Calculated properties

m-ZrO2 (011) slab in vacuum (P21/c, 8 cation layers), at +1.5% biaxial strain, bare / r2SCAN+rVV10 (remark: not checked against measurements) / mean cation–O bond length for 2-coordinate O at the surface 1.98 Å / average Bader charge of surface O_2c -1.21 e / mean cation–O bond length for 3-coordinate O at the surface 2.14 Å / average Bader charge of surface O_3c -1.33 e
m-HfO2 (001) slab in vacuum (P21/c, 12 cation layers), bare / r2SCAN+rVV10 (remark: not checked against measurements) / mean cation–O bond length for 2-coordinate O at the surface 2.03 Å / average Bader charge of surface O_2c -1.27 e / mean cation–O bond length for 3-coordinate O at the surface 2.04 Å / average Bader charge of surface O_3c -1.27 e / mean cation–O bond length for 4-coordinate O at the surface 2.23 Å / average Bader charge of surface O_4c -1.37 e
m-Hf0.5Zr0.5O2 (011) slab in vacuum (P21/c, 8 cation layers), Hf and Zr in alternate planes, at -3% biaxial strain, bare / r2SCAN+rVV10 (remark: not checked against measurements) / average bond length of 2-fold coordinated O at the surface with the higher vacuum level 1.98 Å / mean net atomic charge from Bader analysis for oxygen bonded to 2 cations at the surface with the higher vacuum energy level -1.23 e / average bond length of 3-fold coordinated O at the surface with the higher vacuum level 2.12 Å / mean net atomic charge from Bader analysis for oxygen bonded to 3 cations at the surface with the higher vacuum energy level -1.32 e
a free-standing (001) film of 6 cation layers cut from brookite (Pbca) TiO2, indexed on a 9.2 × 5.4 × 5.1 Å cell, at -2% biaxial strain, bare / r2SCAN+rVV10 (remark: not checked against measurements) / mean cation–O bond length for 2-coordinate O at the surface 1.84 Å / average Bader charge of surface O_2c -1.10 e / mean cation–O bond length for 3-coordinate O at the surface 1.98 Å / average Bader charge of surface O_3c -1.18 e